First-principles data

CaAg2Ge2 (I4/mmm, tetragonal) ((001) plane strained biaxially by +4.5%) was studied in HSE03, where its calculated E_gap equals 0.00 eV.
Within HSE06 hybrid DFT, V3InN (Cmcm, orthorhombic) is found to have a calculated E_gap of 0.00 eV.
Sc6BC (P2/m, monoclinic) ((001) plane strained biaxially by -1.6%) was studied in DFT (PBEsol), where its calculated E_gap equals 0.00 eV.
Within DFT-LDA, MgSnS2 (P4/nmm, tetragonal) is found to have a calculated E_gap of 0.62 eV.
Within SG4, PdPt5 (C2/m) (at 2.5 GPa) is found to have a calculated E_gap of 0.00 eV.
ZnPdAg3 (Cm, monoclinic) was studied in HSE06 hybrid DFT, where its calculated E_gap equals 0.00 eV.
MnB2GeO6 (R-3) (spins alternating (10-11) planes) was studied in HSE06 hybrid DFT, where its calculated E_gap equals 5.14 eV.
Within DD-r2SCANH, tetragonal rutile stannic oxide (shear strain of +0.75% between the [110] and [001] directions) is found to have a calculated E_gap of 3.86 eV. Experimentally, SnO2 (P42/mnm) has a band gap of 3.6 eV (n-type).
PbH3BrClF (Pnma, orthorhombic) was studied in HISS, where its calculated E_gap equals 4.70 eV.
Within r2SCAN meta-GGA, Hf4MnFe3 (P4/mmm, tetragonal) is found to have a calculated E_gap of 0.00 eV.
Sr4Te3 (R-3m, rhombohedral) (-2.4% uniaxial deformation along [1-100], cell otherwise fixed) was studied in DFT-LDA, where its calculated E_gap equals 0.00 eV.
B2 IrAl (Pm-3m) (at 12 GPa) was studied in vdW-DF-cx, where its calculated E_gap equals 0.00 eV.